## free-standing HfO₂ slab (parent phase: polar orthorhombic Pca21, orientation: (101), cation layers: 8), slab at +3% equibiaxial strain, polar axis along [001], coverage of 1 OH⁻ (positive face) and 1 H⁺ (negative face) per 39 Å²
r²SCAN+rVV10 results
remark: not checked against measurements
effective coordination number in cation layer 1 (counted from the polarization's positive face): 5.6
effective coordination number in cation layer 2 (counted from the polarization's positive face): 6.1
effective coordination number in cation layer 3 (counted from the polarization's positive face): 6.8
effective coordination number in cation layer 4 (counted from the polarization's positive face): 6.7
effective coordination number in cation layer 5 (counted from the polarization's positive face): 6.7
effective coordination number in cation layer 6 (counted from the polarization's positive face): 6.6

## acac* + NH₃* → Hacac* + NH₂* on Co(0001), Hacac: acetylacetone (enol), acac: acetylacetonate
rev-vdW-DF2 results
remark: not checked against measurements
reaction energy (each species adsorbed separately): 0.62 eV

## α-cristobalite SiO2(101) with 4.9 single silanols per nm², band of the bend of OH bonded to Si (the lower in wavenumber of 2 such; one mode per cell) at the reacting site after the step O-HfCl3* + H2O → O-HfCl2(OH)* + HCl (earlier: HfCl4 binds at O-H and loses Cl as HCl), 1.6 nm² cell
r²SCAN+rVV10 results
remark: not checked against measurements; the product may have lower forms; less sure, as it couples to atoms that were held
infrared intensity (per cell, field normal to the surface): 42 km/mol

## gas-phase reaction Hf(NMe2)3(NC4H8) → Hf(NMe2)3 + NC4H8, NC4H8: pyrrolidino
PBE0-D3(BJ) results
remark: not checked against measurements
bond dissociation enthalpy at 298 K: 368.8 kJ/mol
reaction entropy at 298 K and 1 bar: 177 J/(mol K)

## hydroxylated anatase TiO2(001), with 4.7 terminal OH per nm², C atom (in C9H21O6Ti; bonded to 2 O and 2 C) of the adsorbed product of the step O-Ti(OiPr)3* + O3 → O-Ti(OiPr)2(OCMe2-OOOH)* (earlier: Ti(OiPr)4 binds at O-H and loses OiPr as iPrOH), coverage 0.78 per nm²
HSE06 ΔSCF on r²SCAN+rVV10 geometries results
remark: not checked against measurements; the real surface's full reconstruction is left out; the product may have lower forms
core-level C 1s binding-energy shift (relative to C bonded to H, O and 2 C in gaseous Ti(OiPr)4): 1.33 eV

## fluorinated (111)-oriented slab of bixbyite In₂O₃ with 3.4 × 10¹⁴ fluorine atoms per cm², reaction In* + 3 F* + 3 SiBr4(g) → In vacancy + InBr3(g) + 3 SiFBr3(g) at a top In atom (originally bonded to 3 O and 3 F), lateral cell area of 1.78 nm²
HSE06-D3(BJ)//r²SCAN+rVV10 results
remark: r2SCAN+rVV10 missed its lab check on which materials etch
overall reaction energy per atom removed: 2.15 eV

## Ag adatom on free-standing single-layer 1H-MoS₂ under 4% biaxial tensile strain, with one S vacancy in the top face and one in the bottom face as close as possible
rev-vdW-DF2 on r²SCAN+rVV10 geometries results
remark: not checked against measurements; assumes that the spin changes freely
barrier to pass through the sheet from where it lands: 1.91 eV

## the CsCl-type RuAl(110) / Si-terminated fluorite CoSi2(111) junction, listed from the bottom up, strained by up to 2.1%, each crystal's close-packed rows turned from the last one's by 9°
PBEsol results
remark: the same calculation in r2SCAN missed its lab check; an idealized interface
work of adhesion (between the lower RuAl and the upper CoSi2): 3.49 J/m²

## amorphous InGaZnO4, O atom (neighbours Ga at 1.86 Å (which has 4 O), Zn at 1.97 Å (3 O), In at 2.06 Å (5 O); 2.23 Å from the defect) at an O vacancy (charge 0; the missing O was bonded to 2 Ga and 1 Zn; nearest metals In at 2.1 Å, Zn at 2.1 Å, Ga at 2.2 Å, Ga at 2.9 Å and In at 3.2 Å), 1 eV broadening, energy scale calibrated to ZnO's measured peak
r²SCAN with a full core hole results
remark: such values missed their lab check; a learned potential made the glass
onset of the O K-edge absorption (where the cross-section reaches 0.25 Mb): 531.40 eV
centroid of the O K-edge absorption (over 528 to 548 eV): 538.16 eV
peak energy of the O K-edge absorption (1st of 4 peaks): 533.5 eV
peak energy of the O K-edge absorption (2nd of 4 peaks): 536.7 eV
peak energy of the O K-edge absorption (3rd of 4 peaks): 543.7 eV
peak energy of the O K-edge absorption (4th of 4 peaks): 546.3 eV

## biaxially strained (−1.5%) clean Si(001)-(2×1), reaction In (second layer) + Si (top layer) → In (top layer) + Si (second layer) (direct exchange between the top two layers; the two bonded atoms swap places directly, with no adatom or vacancy to help), 2.29 nm² slab cell
RPBE//r²SCAN+rVV10 results
remark: not checked against measurements; its electronic state is in doubt; the surface rearranged as it relaxed
reaction energy: -0.83 eV

## Ta in place of Hf at the 180° domain wall on (010) in polar orthorhombic (Pca21) Hf0.5Zr0.5O2, with the tetragonal pattern reversed and the polar layers in register, which is locally Pbca, cations ordered in planes that alternate along c, charge +1, defect at (0, 0, 0) of the non-polar parent's cell, one defect per 53 Å² of wall
HSE06 on r²SCAN+rVV10 geometries results
remark: not checked against measurements; uncorrected for its images' field, which can attract the wall
binding energy to the wall (positive if they attract): -0.006 eV
size of its energy difference between the two domains: 0.002 eV

## NH₂/H-terminated AlN(10-10) (one NH₂ on each surface Al, one H on each surface N), band of the symmetric N-H stretch of NH2 bonded to Al and Hf (one mode per cell) at the reacting site after the step N-H* + HfCl4 → N-HfCl3* + HCl, lateral cell size 0.9 nm²
rev-vdW-DF2 results
remark: not checked against measurements; the product may have lower forms
infrared intensity (per cell, field normal to the surface): 2.4 km/mol

## the reaction cyclo[C(CHCH)CHCHCHCHCH]* + O* → cyclo[C(CHC)CHCHCHCHCH]* + OH* on Ru(10-15)
harmonic transition-state theory on optB88-vdW//rev-vdW-DF2 results
remark: the same calculation in rev-vdW-DF2 missed its lab check on barriers
log10 of the forward rate constant in s⁻¹ (200 °C, per site at unit coverages): 0.5
log10 of the forward rate constant in s⁻¹ (300 °C, per site at unit coverages): 2.7
log10 of the forward rate constant in s⁻¹ (400 °C, per site at unit coverages): 4.3
log10 of the backward rate constant in s⁻¹ (300 °C, per site at unit coverages): 1.5

## O-for-S substitution in suspended single-layer GeS with puckered (phosphorene-like) structure
HSE06 results
remark: not checked against measurements
formation energy when neutral (from O2 gas and α-S): -1.28 eV

## adsorbed CH₃Br on Si-terminated tetragonal MoSi₂(112)
detailed balance with unit sticking on optB88-vdW//rev-vdW-DF2 results
remark: the same calculation in rev-vdW-DF2 missed its lab check on binding energies
log10 of the desorption rate constant in s⁻¹ (200 °C): 10.2
log10 of the desorption rate constant in s⁻¹ (300 °C): 10.8
log10 of the desorption rate constant in s⁻¹ (400 °C): 11.3

## Si–N bond scission by aqueous HF/CH3COOH in the SiN_x model cluster Si(NH₂)₃-N(SiH₃)₂, associative reaction path, 1 M etchant as a preformed complex, 3 added explicit waters
LC-ωPBE-D3(BJ)/SMD//B3LYP-D4 results
remark: this method missed its lab check
Gibbs energy of the fourth intermediate relative to the separated reactants (adduct, 25 °C): -64.0 kJ/mol
Gibbs energy of the fifth transition state relative to the separated reactants (H transfer, 25 °C): -48.8 kJ/mol
Gibbs energy of the fifth intermediate relative to the separated reactants (adduct, 25 °C): -59.2 kJ/mol
Gibbs energy of the sixth transition state relative to the separated reactants (Si-N breaks, 25 °C): -34.6 kJ/mol
Gibbs energy of the product complex relative to the separated reactants (25 °C): -113.8 kJ/mol

## vapor-phase oxidative addition (OA) step RhCl(PF₃)₂ + CH₃OH → RhH(CH₃O)Cl(PF₃)₂
transition-state theory with Eckart tunneling on r²SCAN-D4//ωB97X-D3(BJ) results
remark: the same calculation in ωB97M-V missed its lab check on rates; may be far slower at low pressure
log10 of the rate constant in cm³ molecule⁻¹ s⁻¹ (100 °C, high-pressure limit): -20.0
log10 of the rate constant in cm³ molecule⁻¹ s⁻¹ (200 °C, high-pressure limit): -18.9
log10 of the rate constant in cm³ molecule⁻¹ s⁻¹ (300 °C, high-pressure limit): -18.1
log10 of the rate constant in cm³ molecule⁻¹ s⁻¹ (400 °C, high-pressure limit): -17.5

## cleavage of the Si-N bond in Si(OH)₃-NH₂ (a Si3N4 model cluster) by aqueous F⁻, plus 3 explicit H2O, etchant conc. 1 M, proceeding associatively
ωB97M-V/C-PCM//B3LYP-D4 results
remark: this method missed its lab check; the change with temperature is unreliable; ωB97M-V's Si-N barriers are far below those from measured etch rates
log10 of the Eyring rate per bond in s⁻¹ (80 °C, 1 mol/L of etchant): 5.0

## V_O near the a-SiO₂/a-InGaZnO₄ interface, model 2, 6.4 Å into the amorphous InGaZnO4 from interface 2, total charge +1, reaction: H in the O vacancy → the vacancy + H on a nearby anion
r2SCAN results
remark: one path at one site in one model; not checked against measurements
forward barrier: 1.83 eV
reverse barrier: 1.31 eV
reaction energy (final less initial state): 0.52 eV

## added Sr atom in a-Al₂O₃, q = +2 e, averaged over the simulation cells
PBEsol on r²SCAN geometries results
remark: not checked against measurements; a learned potential made the glass; a lower path may be missing
barrier to migrate 10 Å from its lowest site: 3.79 eV

## cation–anion co-doped tetragonal Hf₀.₅Zr₀.₅O₂ (P42/nmc) with Y on 3.12% of cation sites and H on 1.56% of anion sites, no applied stress, one SQS realization with cell contents Zr₁₆Hf₁₅YO₆₃H
r²SCAN+rVV10 results
effective coordination number of O: 3.3
mean bond length of O: 2.150 Å
effective coordination number of H: 2.8
mean bond length of H: 2.153 Å

## reaction Rh(C2H4)2(Cp)* → Rh(cyclo[CCHCHCHCH])(C2H4)2* + H* on Rh(111)
optB88-vdW//rev-vdW-DF2 results
remark: the same calculation in rev-vdW-DF2 missed its lab check
activation barrier from the adsorbed reactant: 0.60 eV
energy of the transition state relative to the gas-phase reactant: -0.78 eV

## rutile TiO₂, (100) film clamped to the lattice of SnO2, space group Pnn2
PBEsol results
remark: not checked against measurements
computed band gap: 2.21 eV

## aqueous Si(OH)F₂-OSiH₃ + HF + H₃O⁺ reaction (Si–O cleavage, SiO₂ cluster model), associative reaction path, 1 M etchant as a preformed complex, 3 added explicit waters
PBE0-D3(BJ)/SMD//B3LYP-D4 results
remark: this method missed its lab check
Gibbs energy barrier at 25 °C (largest rise from the reactants or any minimum reached first): 52.1 kJ/mol
log10 of the Eyring rate per bond in s⁻¹ (25 °C, 1 mol/L of preassociated etchant): 3.7